DFT results

According to RPBE ΔSCF on r²SCAN+rVV10 geometries, an O atom (bonded to P, and to Ru of the surface) of intact adsorbed BuPO3H2 on pristine Ru(0001) (adsorbed at an areal density of 0.63/nm²) (remark: its lab check passed, but had no case like this) has an O 1s binding energy (referenced to the Fermi level, calibrated to one measured line) of 531.35 eV.
According to HSE06 ΔSCF on r²SCAN+rVV10 geometries, a surface O atom (bonded to 2 Hf, and to C of the adsorbate; accepting an H bond from O; 0.1 Å below the adsorbate-free surface's top heavy atom) beside intact adsorbed hexafluoroacetylacetone (enol) on hydroxylated m-HfO$_2$(001) slab with 7.6 bridge-bonded OH per nm² of surface (adsorbed at an areal density of 0.95/nm²) (remark: its lab check passed, but had no case like this; at best metastable, as a reacted form is lower) has a binding energy E$_b$ of the oxygen 1s level with respect to the vacuum level of the surface without adsorbates (calibrated to one measured line) of 537.12 eV and an O 1s CLS relative to the substrate component of 1.81 eV.
At the PBEsol ΔSCF on r²SCAN+rVV10 geometries level, a surface O atom (bonded to H and In, and to Hf of the adsorbate; 0.5 Å above the adsorbate-free surface's top heavy atom) beside reacted Hf(NMe2)4 (turned into C8H25HfN4 (with H from the slab, on In and O)) on (111) facet of In$_2$O$_3$ in the bixbyite structure, hydroxylated to 3.4 bridging OH per nm² (adsorbed at an areal density of 0.56/nm²) (remark: its lab check passed, but had no case like this; other products may be lower) shows a binding energy E$_b$ of the oxygen 1s level with respect to the vacuum level of the surface without adsorbates (calibrated to one measured line) of 535.64 eV and an O 1s CLS relative to the substrate component of 1.59 eV.
At the r²SCAN ΔSCF on r²SCAN+rVV10 geometries level, a surface O atom (bonded to 2 Al, and to Sb of the adsorbate; accepting an H bond from O; level with the adsorbate-free surface's top heavy atom) beside the adsorbed product of the step O-H* + SbCl3 → O-SbCl2* + HCl on hydroxylated alpha-phase Al$_2$O$_3$ (0001) with 15.3 × 10¹⁴ bridging OH groups per cm² (adsorbed at an areal density of 0.73/nm²) (remark: its lab check passed, but had no case like this; the product may have lower forms; less sure, as electrons probably drifted into a level that the hole pulls down) shows a binding energy E$_b$ of the oxygen 1s level with respect to the vacuum level of the surface without adsorbates (calibrated to one measured line) of 534.54 eV, an O 1s CLS relative to the substrate component of 0.30 eV and an O 1s final-state shift vs. the substrate line of -0.23 eV.
According to HSE06 ΔSCF on r²SCAN+rVV10 geometries, an O atom (in C4H10AlO3; bonded to O and C) of the adsorbed product of the step O-AlEt2* + O3 → O-AlEt(OOOEt)* (earlier: AlEt3 monomer binds at O-H and loses Et as C2H6) on low-cristobalite SiO$_2$ (101) facet terminated by single silanols at 4.9/nm² (adsorbed at an areal density of 0.61/nm²) (remark: its lab check passed, but had no case like this; the product may have lower forms) has a binding energy E$_b$ of the oxygen 1s level with respect to the vacuum level of the surface without adsorbates (calibrated to one measured line) of 538.84 eV and an O 1s CLS relative to the substrate component of 0.89 eV.
At the RPBE ΔSCF on r²SCAN+rVV10 geometries level, an O atom (in C4O4W; bonded to C, and to 2 W of the surface) of the adsorbed product of the step W(CO)5* → W(CO)4* + CO* (earlier: W(CO)6 dissociates at its bond to CO) on pristine W(110) (adsorbed at an areal density of 0.88/nm²) (remark: its lab check passed, but had no case like this; the product may have lower forms) shows an O 1s binding energy (referenced to the Fermi level, calibrated to one measured line) of 531.19 eV.
At the r²SCAN ΔSCF on r²SCAN+rVV10 geometries level, a surface O atom (bonded to Zn, and to Sn of the adsorbate; 0.7 Å above the adsorbate-free surface's top heavy atom) beside the adsorbed product of the step O-SnMe(NMe2)2* + H2O → O-SnMe(NMe2)(OH)* + HNMe2 (earlier: SnMe(NMe2)3 binds at O-H and loses NMe2 as HNMe2) on (0001) face of wurtzite-structure ZnO after hydroxylation, carrying 5.6 OH bridges per nm² (adsorbed at an areal density of 0.92/nm²) (remark: its lab check passed, but had no case like this; the slab has an unscreened polarization field; the slab's own field lowers the top's lines by roughly 0.2 eV against the substrate's; the product may have lower forms) shows a binding energy E$_b$ of the oxygen 1s level with respect to the vacuum level of the surface without adsorbates (calibrated to one measured line) of 532.08 eV, an O 1s CLS relative to the substrate component of -1.20 eV and a ΔBE_initial(O 1s) vs. substrate peak of -1.25 eV.
At the HSE06 ΔSCF on r²SCAN+rVV10 geometries level, a surface O atom (bonded to H and Ga, and to Ga of the adsorbate; 0.3 Å below the adsorbate-free surface's top heavy atom; one of 2 alike) beside the adsorbed product of the step O-GaMe2* → O-Ga(CH2)* + CH4 (earlier: GaMe3 binds at O-H and loses Me as CH4) on (010)-oriented β-Ga$_2$O$_3$ with a hydroxylated surface (terminal OH: 5.8 × 10¹⁴ cm⁻², bridging OH: 5.8 × 10¹⁴ cm⁻²) (adsorbed at an areal density of 0.73/nm²) (remark: its lab check passed, but had no case like this; the product may have lower forms) shows a binding energy E$_b$ of the oxygen 1s level with respect to the vacuum level of the surface without adsorbates (calibrated to one measured line) of 537.74 eV and an O 1s CLS relative to the substrate component of 1.99 eV.
According to r²SCAN ΔSCF on r²SCAN+rVV10 geometries, a surface O atom (bonded to 4 La; 0.7 Å below the adsorbate-free surface's top heavy atom) beside intact adsorbed aniline on clean (0001) surface of hexagonal La$_2$O$_3$ (adsorbed at an areal density of 0.83/nm²) (remark: its lab check passed, but had no case like this; a little less sure, as it converged slowly) has a binding energy E$_b$ of the oxygen 1s level with respect to the vacuum level of the surface without adsorbates (calibrated to one measured line) of 532.97 eV.
At the r²SCAN ΔSCF on r²SCAN+rVV10 geometries level, a surface O atom (bonded to H and 2 Zr; 0.2 Å below the adsorbate-free surface's top heavy atom) beside reacted EtSH (split into C2H5S (on Zr) and H (on O)) on clean monoclinic ZrO$_2$(001) surface (adsorbed at an areal density of 0.93/nm²) (remark: its lab check passed, but had no case like this; the surface is metastable, as it has a lower form; other products may be lower) shows a binding energy E$_b$ of the oxygen 1s level with respect to the vacuum level of the surface without adsorbates (calibrated to one measured line) of 536.94 eV, an O 1s CLS relative to the substrate component of 1.26 eV, a ΔBE_initial(O 1s) vs. substrate peak of 0.38 eV and an O 1s final-state shift vs. the substrate line of 0.88 eV.
At the HSE06 ΔSCF on r²SCAN+rVV10 geometries level, a surface O atom (bonded to 3 Ti, and to Zr of the adsorbate; 0.8 Å below the adsorbate-free surface's top heavy atom) beside intact adsorbed ZrCl4 on bare (101) surface of anatase TiO$_2$ (adsorbed at an areal density of 0.86/nm²) (remark: its lab check passed, but had no case like this) shows a binding energy E$_b$ of the oxygen 1s level with respect to the vacuum level of the surface without adsorbates (calibrated to one measured line) of 535.78 eV and an O 1s CLS relative to the substrate component of 0.14 eV.
According to RPBE ΔSCF on r²SCAN+rVV10 geometries, an O atom (bonded to H and C, and to Ru of the surface) of intact adsorbed phenol on bare RuAl(110) surface (adsorbed at an areal density of 1.00/nm²) (remark: its lab check passed, but had no case like this) has an O 1s binding energy (referenced to the Fermi level, calibrated to one measured line) of 533.40 eV.